interstitial H in amorphous In-Sn-Zn-O with an In:Sn:Zn atomic ratio of 1:1:1, 150-atom cell, configuration 6 by HISS + transition-state theory with r2SCAN prefactors (remark: a learned potential made the glass; the activation energy is too high, to judge by measurements on In-Ga-Zn oxides) → activation energy for defect diffusion (charge +1, 100–400 °C) 1.56 eV, lg(D$_0$ / cm² s⁻¹), charge state +1, Arrhenius fit over 100–400 °C -1.1
monoclinic HfO$_2$ (P2$_1$/c), W substituting for Hf adjacent to interstitial H, charge -1, spin 1, about C1 symmetry, nucleus: Hf with 7 O at 2.03 to 2.27 Å, 3.3 Å from the atom with the most spin by HSE06 hybrid DFT (remark: hardly checked against measurements for such a metal; the isotropic part lacks core polarization) → isotropic hyperfine coupling constant of ¹⁷⁷Hf 12.3 MHz, dipolar ¹⁷⁷Hf hyperfine coupling constant T (A∥ = a$_{iso}$ + 2T) 0.36 MHz
MoCl$_4$ adsorbed on Cl-precovered Mo(321) with 7.2 Cl atoms per nm², cell cross-section 1.11 nm^2 by r2SCAN+rVV10//rev-vdW-DF2 (remark: the same calculation in rev-vdW-DF2 missed its lab check on clean surfaces; the layer rearranges into a higher form than its reference, and a lower one may exist; an adsorbed state may be short-lived; it may split as it lands) → E$_{ad}$ (negative = bound) -3.45 eV, ΔΔE_ads vs. clean surface (positive = weaker binding) 2.76 eV
t-phase HfO$_2$ (P42/nmc) with 6.25% Ca (cation-site basis) and 3.12% compensating O vacancies (O-site basis), epitaxial constraint: polar phase (111), biaxial strain +2%, orientation of lowest energy for this phase, 1 SQS, Hf$_{30}$Ca$_2$O$_{62}$ by DFT (PBEsol) (remark: the same calculation in r2SCAN+rVV10 missed its lab check; the tetragonal cell is distorted, and is tetragonal only on average) → ΔE relative to the polar Pca2_1 film -17.2 meV per formula unit
GaN, B substituting for Ga adjacent to a N self-interstitial, charge +2, Cs symmetry, local vibrational mode: the 7th highest of 11, mostly of atoms other than the defect's N and B, in a phonon gap by r2SCAN meta-GGA → fraction of the mode's kinetic energy on one N atom 1.47 Å from the defect B atom 0.37, kinetic energy distribution (KED) fraction of the mode for N at 1.40 Å from the defect N (higher-share atom of 2) 0.14, fraction of the mode's kinetic energy on one N atom 1.46 Å from the defect B atom 0.07, E$_{kin}$(atom)/E$_{kin}$(mode) for N at 1.40 Å from the defect N (smaller ratio of 2 such atoms) 0.07, squared amplitude of the normalized mass-weighted eigenvector on a N atom close to the defect 0.06, fraction of the mode's kinetic energy localized on the defect's B atom 0.04
InGaZnO$_4$ (amorphous), O atom (bonded to 2 In, 1 Ga and 1 Zn; 3.24 Å from the defect) at an O vacancy holding one H (charge -1; as H on metal; the missing O was bonded to 1 In and 2 Ga; nearest metals Ga at 1.7 Å, Ga at 1.8 Å, In at 2.4 Å, Zn at 2.8 Å and Zn at 3.2 Å) by r2SCAN meta-GGA (remark: such values missed their lab check; a learned potential made the glass; metals trap two of the electrons, and in HSE06 such forms are almost never as stable as charge +1) → ¹⁷O quadrupole coupling constant (C_Q) -1.69 MHz, quadrupolar asymmetry parameter η$_Q$ 0.12
product complex (PC) for the ligand exchange WOCl$_4$(g) + In(CH$_3$)$_3$(g) → WO(CH$_3$)Cl$_3$(g) + In(CH$_3$)$_2$Cl(g), multiplicity: singlet by r2SCAN-D4//ωB97X-D3(BJ) (remark: not checked against measurements) → H − H(separated reactants) at 298 K -124.2 kJ mol⁻¹
cubic CdS (F$\bar{4}$3m), Re substituting for Cd by r2SCAN with HSE06 band edges (remark: spin-orbit coupling matters here, and is left out; less sure for a partly filled d or f shell; an unsure finite-size correction) → (3+/2+) CTL above the VBM 0.57 eV, (3+/2+) CTL below the CBM 1.53 eV